1. amorphous In-Zn oxide (In:Zn = 1:1), O atom (neighbours Zn at 1.93 Å (which has 4 O), Zn at 2.04 Å (4 O), In at 2.20 Å (5 O), In at 2.43 Å (6 O); 2.5 Å from the defect) at an O vacancy holding one H (charge +1; as H on metal; the missing O was bonded to 2 In and 2 Zn; nearest metals Zn at 1.9 Å, In at 2.1 Å, In at 2.2 Å, Zn at 2.3 Å and Zn at 3.0 Å): r2SCAN meta-GGA (remark: not checked against measurements; a learned potential made the glass; without the cell's charged background, about 0.2 eV higher per unit of positive charge; with the core hole its sign may differ) initial-state contribution to the O 1s binding energy shift from the average over O atoms in the defect-free film 0.36 eV, initial-state O 1s core-level shift (CLS) from the same atom's binding energy in the pristine structure 0.38 eV
2. amorphous In-Ga-Zn oxide (In:Ga:Zn = 1:1:2), O atom (bonded to 2 In and 1 Ga; 2.50 Å from the defect) at interstitial H (charge +1; as a hydroxyl; nearest metals Zn at 2.4 Å, In at 2.6 Å, In at 2.7 Å, Zn at 2.9 Å and Zn at 3.0 Å): r2SCAN meta-GGA (remark: not checked against measurements; a learned potential made the glass; without the cell's charged background, about 0.2 eV higher per unit of positive charge; with the core hole its sign may differ) initial-state contribution to the O 1s binding energy shift from the average over O atoms in the defect-free film 0.01 eV, initial-state O 1s core-level shift (CLS) from the same atom's binding energy in the pristine structure 0.23 eV
3. amorphous phase of In-Ga-Zn-O with 1:3:2 cation stoichiometry, O atom (bonded to 2 Ga and 1 Zn; 3.57 Å from the defect) at interstitial H (charge -1; as a hydroxyl; nearest metals Ga at 2.4 Å, Zn at 2.4 Å, In at 2.7 Å, Ga at 3.0 Å and Ga at 3.0 Å): r2SCAN meta-GGA (remark: not checked against measurements; a learned potential made the glass; metals trap two of the electrons, and in HSE06 such forms are almost never as stable as charge +1; without the cell's charged background, about 0.2 eV higher per unit of positive charge; with the core hole its sign may differ) initial-state contribution to the O 1s binding energy shift from the average over O atoms in the defect-free film 0.23 eV, initial-state O 1s core-level shift (CLS) from the same atom's binding energy in the pristine structure -0.26 eV
4. amorphous phase of In-Ga-Zn-O with 3:2:1 cation stoichiometry, O atom (bonded to 3 In and 1 Ga; to 4 In without the defect; 1.91 Å from the defect) at an O vacancy (charge +2; the missing O was bonded to 1 In and 2 Ga; nearest metals In at 2.3 Å, Ga at 2.3 Å, Ga at 2.4 Å, In at 2.9 Å and In at 3.4 Å): r2SCAN meta-GGA (remark: not checked against measurements; a learned potential made the glass; includes a lasting rearrangement of the glass; without the cell's charged background, about 0.2 eV higher per unit of positive charge; with the core hole its sign may differ) initial-state contribution to the O 1s binding energy shift from the average over O atoms in the defect-free film 0.57 eV, initial-state O 1s core-level shift (CLS) from the same atom's binding energy in the pristine structure 0.67 eV
5. amorphous In-Zn oxide (In:Zn = 1:3), O atom (bonded to 4 Zn; to 1 In and 3 Zn without the defect; 3.90 Å from the defect) at interstitial H (charge -1; as a hydroxyl; nearest metals Zn at 2.3 Å, Zn at 2.4 Å, Zn at 2.4 Å, In at 2.7 Å and Zn at 2.8 Å): r2SCAN meta-GGA (remark: not checked against measurements; a learned potential made the glass; it may ionize in a larger cell; metals trap two of the electrons, and in HSE06 such forms are almost never as stable as charge +1; includes a lasting rearrangement of the glass; without the cell's charged background, about 0.2 eV higher per unit of positive charge; with the core hole its sign may differ) initial-state contribution to the O 1s binding energy shift from the average over O atoms in the defect-free film -0.57 eV, initial-state O 1s core-level shift (CLS) from the same atom's binding energy in the pristine structure -0.30 eV
6. amorphous Ga-Zn-O with Ga:Zn = 1:1, O atom (bonded to 1 Ga and 3 Zn; 3.46 Å from the defect) at an O vacancy holding one H (charge -1; as H on metal; the missing O was bonded to 1 Ga and 3 Zn; nearest metals Zn at 1.7 Å, Ga at 1.7 Å, Zn at 1.8 Å, Zn at 2.1 Å and Zn at 3.7 Å): r2SCAN meta-GGA (remark: not checked against measurements; a learned potential made the glass; it may ionize in a larger cell; metals trap two of the electrons; without the cell's charged background, about 0.2 eV higher per unit of positive charge; with the core hole its sign may differ) initial-state contribution to the O 1s binding energy shift from the average over O atoms in the defect-free film -0.27 eV, initial-state O 1s core-level shift (CLS) from the same atom's binding energy in the pristine structure -0.34 eV
7. amorphous In-Ga-Zn oxide (In:Ga:Zn = 1:3:6), O atom (bonded to 2 Ga and 1 Zn; 3.16 Å from the defect) at an O vacancy (charge 0; the missing O was bonded to 2 Ga and 1 Zn; nearest metals Ga at 1.0 Å, Ga at 2.0 Å, Zn at 2.4 Å, Zn at 3.1 Å and Zn at 3.6 Å): r2SCAN meta-GGA (remark: not checked against measurements; a learned potential made the glass; with the core hole its sign may differ) initial-state contribution to the O 1s binding energy shift from the average over O atoms in the defect-free film 0.00 eV, initial-state O 1s core-level shift (CLS) from the same atom's binding energy in the pristine structure -0.18 eV
8. amorphous Ga-Zn-O with Ga:Zn = 1:5, O atom (bonded to 1 Ga and 2 Zn; 2.30 Å from the defect) at interstitial H (charge -1; as H on metal; nearest metals Zn at 1.6 Å, Zn at 1.7 Å, Zn at 3.1 Å, Zn at 3.5 Å and Ga at 3.5 Å): r2SCAN meta-GGA (remark: not checked against measurements; a learned potential made the glass; usually not the lowest form at this charge; includes a lasting rearrangement of the glass; without the cell's charged background, about 0.2 eV higher per unit of positive charge; with the core hole its sign may differ) initial-state contribution to the O 1s binding energy shift from the average over O atoms in the defect-free film -0.48 eV, initial-state O 1s core-level shift (CLS) from the same atom's binding energy in the pristine structure -0.23 eV
9. amorphous In-Zn-O with In:Zn = 5:1, O atom (bonded to 4 In; 3.87 Å from the defect) at interstitial H (charge -1; as a hydroxyl; nearest metals Zn at 2.5 Å, Zn at 2.6 Å, In at 2.7 Å, In at 2.7 Å and In at 2.8 Å): r2SCAN meta-GGA (remark: not checked against measurements; a learned potential made the glass; it may ionize in a larger cell; metals trap two of the electrons, and in HSE06 such forms are almost never as stable as charge +1; without the cell's charged background, about 0.2 eV higher per unit of positive charge; with the core hole its sign may differ) initial-state contribution to the O 1s binding energy shift from the average over O atoms in the defect-free film 0.10 eV, initial-state O 1s core-level shift (CLS) from the same atom's binding energy in the pristine structure 0.00 eV
10. amorphous In-Ga-O with In:Ga = 2:1, O atom (bonded to 3 In; 3.90 Å from the defect) at an O vacancy (charge +2; the missing O was bonded to 2 In and 1 Ga; nearest metals Ga at 2.0 Å, In at 2.2 Å, In at 2.6 Å, In at 3.0 Å and Ga at 3.4 Å): r2SCAN meta-GGA (remark: not checked against measurements; a learned potential made the glass; without the cell's charged background, about 0.2 eV higher per unit of positive charge; with the core hole its sign may differ) initial-state contribution to the O 1s binding energy shift from the average over O atoms in the defect-free film -0.32 eV, initial-state O 1s core-level shift (CLS) from the same atom's binding energy in the pristine structure 0.09 eV
11. amorphous In-Ga-O with In:Ga = 1:5, O atom (bonded to 3 Ga; 2.79 Å from the defect) at an O vacancy (charge +2; the missing O was bonded to 4 Ga; nearest metals Ga at 2.2 Å, Ga at 2.3 Å, Ga at 3.1 Å, Ga at 3.1 Å and Ga at 3.1 Å): r2SCAN meta-GGA (remark: not checked against measurements; a learned potential made the glass; includes a lasting rearrangement of the glass; without the cell's charged background, about 0.2 eV higher per unit of positive charge; with the core hole its sign may differ) initial-state contribution to the O 1s binding energy shift from the average over O atoms in the defect-free film 0.46 eV, initial-state O 1s core-level shift (CLS) from the same atom's binding energy in the pristine structure 0.60 eV
12. amorphous In-Zn oxide (In:Zn = 2:1), O atom (bonded to 4 In and 1 Zn; to 3 In and 1 Zn without the defect; 2.93 Å from the defect) at interstitial H (charge -1; as H on metal; nearest metals In at 1.8 Å, In at 1.9 Å, In at 3.0 Å, In at 3.4 Å and Zn at 3.7 Å): r2SCAN meta-GGA (remark: not checked against measurements; a learned potential made the glass; usually not the lowest form at this charge; includes a lasting rearrangement of the glass; without the cell's charged background, about 0.2 eV higher per unit of positive charge; with the core hole its sign may differ) initial-state contribution to the O 1s binding energy shift from the average over O atoms in the defect-free film -0.02 eV, initial-state O 1s core-level shift (CLS) from the same atom's binding energy in the pristine structure 0.28 eV
13. amorphous Ga-Zn oxide (Ga:Zn = 5:1), O atom (bonded to 2 Ga and 1 Zn; 2.85 Å from the defect) at an O vacancy (charge +2; the missing O was bonded to 3 Ga; nearest metals Ga at 2.2 Å, Ga at 2.5 Å, Ga at 2.6 Å, Ga at 3.1 Å and Zn at 3.1 Å): r2SCAN meta-GGA (remark: not checked against measurements; a learned potential made the glass; without the cell's charged background, about 0.2 eV higher per unit of positive charge; with the core hole its sign may differ) initial-state contribution to the O 1s binding energy shift from the average over O atoms in the defect-free film 0.17 eV, initial-state O 1s core-level shift (CLS) from the same atom's binding energy in the pristine structure 0.36 eV
14. am-Ga₂O₃, O atom (bonded to 3 Ga; 2.78 Å from the defect) at an O vacancy holding two H (charge +2; as one H on metal and a hydroxyl; the missing O was bonded to 3 Ga; nearest metals Ga at 1.7 Å, Ga at 2.1 Å, Ga at 2.9 Å, Ga at 3.3 Å and Ga at 3.4 Å): r2SCAN meta-GGA (remark: not checked against measurements; a learned potential made the glass; without the cell's charged background, about 0.2 eV higher per unit of positive charge; with the core hole its sign may differ) initial-state contribution to the O 1s binding energy shift from the average over O atoms in the defect-free film 0.29 eV, initial-state O 1s core-level shift (CLS) from the same atom's binding energy in the pristine structure 0.37 eV
15. amorphous Ga-Zn oxide (Ga:Zn = 1:2), O atom (bonded to 1 Ga and 2 Zn; 3.24 Å from the defect) at an O vacancy holding one H (charge +1; as H on metal; the missing O was bonded to 1 Ga and 3 Zn; nearest metals Ga at 1.8 Å, Zn at 2.0 Å, Zn at 2.3 Å, Zn at 3.1 Å and Ga at 3.4 Å): r2SCAN meta-GGA (remark: not checked against measurements; a learned potential made the glass; includes a lasting rearrangement of the glass; without the cell's charged background, about 0.2 eV higher per unit of positive charge; with the core hole its sign may differ) initial-state contribution to the O 1s binding energy shift from the average over O atoms in the defect-free film 0.67 eV, initial-state O 1s core-level shift (CLS) from the same atom's binding energy in the pristine structure 0.41 eV
16. amorphous phase of In-Ga-Zn-O with 2:3:1 cation stoichiometry, O atom (neighbours Ga at 1.92 Å (which has 4 O), Ga at 1.95 Å (5 O), In at 2.19 Å (6 O), Zn at 2.39 Å (4 O); 2.42 Å from the defect) at interstitial H (charge -1; as H on metal; nearest metals Zn at 1.7 Å, Ga at 2.0 Å, In at 2.2 Å, In at 2.3 Å and Zn at 2.9 Å): r2SCAN meta-GGA (remark: not checked against measurements; a learned potential made the glass; usually not the lowest form at this charge; without the cell's charged background, about 0.2 eV higher per unit of positive charge; with the core hole its sign may differ) initial-state contribution to the O 1s binding energy shift from the average over O atoms in the defect-free film -0.12 eV, initial-state O 1s core-level shift (CLS) from the same atom's binding energy in the pristine structure -0.54 eV
17. amorphous In2O3, O atom (bonded to 3 In; to 4 In without the defect; 3.37 Å from the defect) at an O vacancy (charge 0; the missing O was bonded to 4 In; nearest metals In at 2.0 Å, In at 2.2 Å, In at 2.5 Å, In at 2.5 Å and In at 3.4 Å): r2SCAN meta-GGA (remark: not checked against measurements; a learned potential made the glass; it may ionize in a larger cell; with the core hole its sign may differ) initial-state contribution to the O 1s binding energy shift from the average over O atoms in the defect-free film 0.22 eV, initial-state O 1s core-level shift (CLS) from the same atom's binding energy in the pristine structure 0.25 eV
18. amorphous phase of In-Ga-Zn-O with 4:1:1 cation stoichiometry, O atom (bonded to 1 In, 1 Ga and 2 Zn; 3.95 Å from the defect) at an O vacancy with one H 3.2 Å away (charge -1; as H on metal; the missing O was bonded to 2 In, 1 Ga and 1 Zn; the metals nearest to the vacant site are Ga at 1.5 Å, In at 1.9 Å, In at 2.1 Å, Ga at 3.7 Å and In at 3.8 Å): r2SCAN meta-GGA (remark: not checked against measurements; a learned potential made the glass; it may ionize in a larger cell; metals trap two of the electrons, and in HSE06 such forms are almost never as stable as charge +1; includes a lasting rearrangement of the glass; without the cell's charged background, about 0.2 eV higher per unit of positive charge; with the core hole its sign may differ) initial-state contribution to the O 1s binding energy shift from the average over O atoms in the defect-free film -0.05 eV, initial-state O 1s core-level shift (CLS) from the same atom's binding energy in the pristine structure 0.03 eV
19. amorphous InGaZnO4, O atom (bonded to 1 In, 1 Ga and 2 Zn; 3.43 Å from the defect) at an O vacancy holding one H (charge -1; as H on metal; the missing O was bonded to 2 In and 1 Zn; nearest metals In at 1.8 Å, In at 1.9 Å, Zn at 2.2 Å, Ga at 2.8 Å and Ga at 3.0 Å): r2SCAN meta-GGA (remark: not checked against measurements; a learned potential made the glass; the structure isn't a minimum in HSE06; it may ionize in a larger cell; metals trap two of the electrons, and in HSE06 such forms are almost never as stable as charge +1; without the cell's charged background, about 0.2 eV higher per unit of positive charge; with the core hole its sign may differ) initial-state contribution to the O 1s binding energy shift from the average over O atoms in the defect-free film -0.10 eV, initial-state O 1s core-level shift (CLS) from the same atom's binding energy in the pristine structure -0.08 eV
20. amorphous Ga-Zn-O with Ga:Zn = 2:1, O atom (bonded to 2 Ga and 1 Zn; 2.62 Å from the defect) at an O vacancy holding one H (charge -1; as H on metal; the missing O was bonded to 2 Ga and 2 Zn; nearest metals Ga at 1.8 Å, Zn at 2.1 Å, Zn at 2.1 Å, Ga at 2.4 Å and Ga at 3.3 Å): r2SCAN meta-GGA (remark: not checked against measurements; a learned potential made the glass; metals trap two of the electrons; includes a lasting rearrangement of the glass; without the cell's charged background, about 0.2 eV higher per unit of positive charge; with the core hole its sign may differ) initial-state contribution to the O 1s binding energy shift from the average over O atoms in the defect-free film -0.33 eV, initial-state O 1s core-level shift (CLS) from the same atom's binding energy in the pristine structure 0.24 eV
21. amorphous phase of In-Ga-Zn-O with 3:1:1 cation stoichiometry, O atom (neighbours In at 2.09 Å (which has 4 O), In at 2.10 Å (5 O), Ga at 2.10 Å (5 O), In at 2.15 Å (6 O); 2.67 Å from the defect) at an O vacancy with one H 2.2 Å away (charge -1; as H on metal; the missing O was bonded to 4 In; the metals nearest to the vacant site are In at 1.8 Å, In at 2.0 Å, In at 2.4 Å, In at 2.6 Å and In at 3.7 Å): r2SCAN meta-GGA (remark: not checked against measurements; a learned potential made the glass; it may ionize in a larger cell; metals trap two of the electrons, and in HSE06 such forms are almost never as stable as charge +1; without the cell's charged background, about 0.2 eV higher per unit of positive charge; with the core hole its sign may differ) initial-state contribution to the O 1s binding energy shift from the average over O atoms in the defect-free film -0.22 eV, initial-state O 1s core-level shift (CLS) from the same atom's binding energy in the pristine structure -0.37 eV
22. amorphous In-Zn oxide (In:Zn = 1:5), O atom (bonded to 4 Zn; 3.76 Å from the defect) at interstitial H (charge +1; as a hydroxyl; nearest metals Zn at 2.3 Å, Zn at 2.4 Å, Zn at 2.6 Å, Zn at 2.7 Å and Zn at 2.8 Å): r2SCAN meta-GGA (remark: not checked against measurements; a learned potential made the glass; includes a lasting rearrangement of the glass; without the cell's charged background, about 0.2 eV higher per unit of positive charge; with the core hole its sign may differ) initial-state contribution to the O 1s binding energy shift from the average over O atoms in the defect-free film 0.03 eV, initial-state O 1s core-level shift (CLS) from the same atom's binding energy in the pristine structure 0.06 eV
23. amorphous phase of In-Ga-Zn-O with 10:1:1 cation stoichiometry, O atom (bonded to 3 In; 3.00 Å from the defect) at interstitial H (charge -1; as a hydroxyl; nearest metals In at 2.7 Å, In at 2.8 Å, Zn at 2.9 Å, In at 3.2 Å and In at 3.3 Å): r2SCAN meta-GGA (remark: not checked against measurements; a learned potential made the glass; it may ionize in a larger cell; metals trap two of the electrons, and in HSE06 such forms are almost never as stable as charge +1; without the cell's charged background, about 0.2 eV higher per unit of positive charge; with the core hole its sign may differ) initial-state contribution to the O 1s binding energy shift from the average over O atoms in the defect-free film -0.29 eV, initial-state O 1s core-level shift (CLS) from the same atom's binding energy in the pristine structure -0.02 eV
24. amorphous phase of In-Ga-Zn-O with 5:1:3 cation stoichiometry, O atom (bonded to 2 In and 2 Zn; 3.40 Å from the defect) at interstitial H (charge -1; as H on metal; nearest metals Zn at 1.7 Å, In at 1.9 Å, Zn at 2.6 Å, In at 3.2 Å and In at 3.3 Å): r2SCAN meta-GGA (remark: not checked against measurements; a learned potential made the glass; usually not the lowest form at this charge; includes a lasting rearrangement of the glass; without the cell's charged background, about 0.2 eV higher per unit of positive charge; with the core hole its sign may differ) initial-state contribution to the O 1s binding energy shift from the average over O atoms in the defect-free film -0.26 eV, initial-state O 1s core-level shift (CLS) from the same atom's binding energy in the pristine structure 0.02 eV
25. amorphous phase of In-Ga-Zn-O with 1:4:1 cation stoichiometry, O atom (bonded to 3 Ga; to 3 Ga and 1 Zn without the defect; 1.65 Å from the defect) at interstitial H (charge -1; as a hydroxyl; nearest metals Ga at 2.3 Å, Ga at 2.5 Å, Ga at 2.5 Å, Ga at 2.6 Å and Ga at 2.7 Å): r2SCAN meta-GGA (remark: not checked against measurements; a learned potential made the glass; it may ionize in a larger cell; metals trap two of the electrons, and in HSE06 such forms are almost never as stable as charge +1; without the cell's charged background, about 0.2 eV higher per unit of positive charge; with the core hole its sign may differ) initial-state contribution to the O 1s binding energy shift from the average over O atoms in the defect-free film 0.26 eV, initial-state O 1s core-level shift (CLS) from the same atom's binding energy in the pristine structure 0.41 eV
26. amorphous In-Ga-O with In:Ga = 3:1, O atom (neighbours Ga at 1.88 Å (which has 4 O), In at 2.09 Å (5 O), In at 2.15 Å (5 O); 2.45 Å from the defect) at an O vacancy holding one H (charge +1; as H on metal; the missing O was bonded to 3 In and 1 Ga; nearest metals Ga at 1.8 Å, In at 2.2 Å, In at 2.3 Å, In at 2.8 Å and Ga at 3.4 Å): r2SCAN meta-GGA (remark: not checked against measurements; a learned potential made the glass; without the cell's charged background, about 0.2 eV higher per unit of positive charge; with the core hole its sign may differ) initial-state contribution to the O 1s binding energy shift from the average over O atoms in the defect-free film 0.52 eV, initial-state O 1s core-level shift (CLS) from the same atom's binding energy in the pristine structure 0.47 eV
27. amorphous phase of In-Ga-Zn-O with 2:1:3 cation stoichiometry, O atom (bonded to 1 In, 1 Ga and 2 Zn; 3.08 Å from the defect) at an O vacancy (charge +2; the missing O was bonded to 2 In and 1 Zn; nearest metals Zn at 2.3 Å, In at 2.3 Å, In at 2.8 Å, In at 3.1 Å and In at 3.2 Å): r2SCAN meta-GGA (remark: not checked against measurements; a learned potential made the glass; without the cell's charged background, about 0.2 eV higher per unit of positive charge; with the core hole its sign may differ) initial-state contribution to the O 1s binding energy shift from the average over O atoms in the defect-free film 0.45 eV, initial-state O 1s core-level shift (CLS) from the same atom's binding energy in the pristine structure 0.03 eV